Simulation summary

orthorhombic Fe3Ni4 in Immm, #71 by r2SCAN meta-GGA → bare intraband plasma frequency ħω_p 6.66 eV, lowest unscreened intraband plasma energy over electric-field directions 6.13 eV, energy of the lowest-lying plasmon 11.89 eV, Q_LSP (−ε′/ε″) at 633 nm 0.15, fraction of incident sunlight absorbed by an opaque specimen 34 %, T_lum (film thickness 10 nm) 17 %
Ba2Ag3In in Cm by r2SCAN meta-GGA → rigidity modulus 12.4 GPa, E 33.2 GPa, Poisson's ratio 0.34, mass per unit volume 6.75 g/cc, modulus of hydrostatic compression 33.0 GPa, universal anisotropy factor AU 0.58